First-principles data

- Ca2NiCuSn4 (space group Amm2), (0 1 0) surface plane, film 6.5 angstroms in thickness: BEEF-vdW (remark: doubtful: it includes the strain energy of another functional's geometry) surface energy per unit area 0.71 J/m²
- ScInSe2 (space group R-3m), (11-20) surface plane, film 7.7 angstroms in thickness: r2SCAN meta-GGA surface energy per unit area 0.53 J/m²
- InGaTe3 (space group C2), (1 0 0) surface plane, film 19.1 angstroms in thickness: HSE06 hybrid DFT (remark: doubtful: the cell's symmetry or starting geometry may have kept it from a lower structure) surface energy per unit area 0.48 J/m²
- RbBeF3 (space group P2_12_12_1), (0 0 1) surface plane, film 6.3 angstroms in thickness: HSE06 hybrid DFT surface energy per unit area 0.14 J/m²